| Formula | Space group | System | Method | Remark | Result | measured |
|---|---|---|---|---|---|---|
| CaF2 | Fm-3m | +2% biaxial strain in the (001) plane | HSE06@PBE | - | calculated band gap 8.92 eV | unstrained CaF2 (Fm-3m): band gap = 12.0 eV (298 K) |
| Nb2Mo2Se5S | Pm | (001)-plane biaxial strain: +2.4% | DFT-PBE | doubtful: the average over energy may be far from the value at the Fermi level itself, and can even change the other way | density of states within about 0.2 eV of the Fermi level 0.420 states/eV per atom | - |
| Zn2GeSiN4 | Pc | uniaxial strain ε = -1% along [001] | DFT-PBEsol | - | longest distance from Ge to its first shell of neighbours 1.865 Å; mean transverse strain 0.255 % | - |
| Cu2PBr | P-6m2 | at 6 GPa | optB88-vdW | - | density of states within about 0.4 eV of the Fermi level 0.333 states/eV per atom | - |
| zinc tin oxide (ZnSnO2) | P4mm | - | DFT (LDA) | - | formation energy -1.35 eV per atom | - |
| Mg2ZnO3 | C2/m | -3% biaxial strain in the (001) plane | DFT-PBEsol | - | longest distance from Zn to its first shell of neighbours 2.189 Å; strain normal to the (001) plane 2.300 % | - |
| CdZnSSe | P3m1 | (0001)-plane biaxial strain: -1% | DFT-PBEsol | - | mean electron effective mass 0.08 electron masses | - |
| Pt2GeSi | Pm | - | PET-OMat-S (machine-learned potential) | - | bulk modulus 147 GPa | - |